Formula  Space group  Case  Theory  Remark  Magnetic moment [Bohr magnetons per atom]  observed
Co2Pd2Ni  R3m  -  revTPSS  -  0.93  -
V2Bi2Al2O9  Pbam  -  PBE+U  -  0.00  -
CrTaO$_4$  I4$_1$md  ε$_{biax}$ = +0.8% in the (110) plane  PBEsol  -  0.50  -
fcc Ni  -  +2.4% equibiaxial strain in (111), other strain components zero  PBEsol  -  0.64  unstrained Ni (Fm-3m): saturation moment per atom = 0.616 μB (extrapolated to 0 K)
CrCoAs$_2$  Pmc2$_1$  -  PBEsol  -  0.37  -
LiNbO3-type InFeO$_3$  -  +2% equibiaxial strain in (11$\bar{2}$0), other strain components zero  PBEsol  not the ground state  0.71  -
VS2  -  sheet, -1.2% biaxial strain in its plane  HSE06  doubtful  0.25  -
antiperovskite MgCo3C  Pm-3m  -  LDA  -  0.14  -
Ba2H6CoO6  P21/c  +1.2% biaxial strain in the (010) plane  r2SCAN  -  0.20  -
SnMo2ReS8  P-6m2  -  PBE+D3(BJ)  -  0.03  -
Cr$_3$MnSi$_4$  R3  -  LAK  -  0.79  -
VSnSe4  P2/m  -4.5% uniaxial strain along [010]  LDA  -  0.00  -